Calculated properties

Calculations on NiAl (CsCl prototype), Σ5 (310)[001] symmetric tilt GB, Cu on Al site (X_Al substitutional at the GB, distance to GB plane 1.9 Å, one X atom per 0.78 nm²) with DFT-r2SCAN (remark: not checked against measurements) yield an E$_{seg}$ relative to a substitutional site in bulk NiAl (negative if bound) of 0.09 eV.
Calculations on substitutional Si on the Ni site at the NiAl(110)/Ru(0001) coincidence interface (occupying the Ni lattice site 0.8 Å from the boundary plane, 0.93 nm² of interface per impurity atom, 8:15 surface cell coincidence, in-plane misorientation 30°, Ru slab strained by -0.2% and -2.2%) with DFT-r2SCAN (remark: not checked against measurements; an idealized interface, with no sites tried inside the Ru) yield an E$_{seg}$ relative to a substitutional site in bulk NiAl (negative if bound) of -1.84 eV.
Calculations on Ni-site P at the commensurate NiAl(110)/3C-SiC(111) heterointerface, Si-terminated on the SiC side (1.16 nm² of interface per solute atom, surface cell ratio 10:14, relative rotation 10.9°, residual SiC strain 1.4% / -0.6%) with RPBE (remark: not checked against measurements; an idealized interface, with no sites tried inside the SiC) yield an E$_{seg}$ at the most stable segregation site, relative to a substitutional site in bulk NiAl (negative if bound) of -1.34 eV.
With DFT-r2SCAN, we obtain for Al substituting for Ni at the coincidence interface of NiAl(110) with bcc Ta(110) (one antisite atom per 0.70 nm², matched at 2:3 surface cells, rotated by 0°, Ta strained by 0.1% and 0.1%) (remark: not checked against measurements; an idealized interface, with no sites tried inside the Ta) an E$_{seg}$ at the most stable segregation site, relative to a substitutional site in bulk NiAl (negative if bound) of -0.43 eV.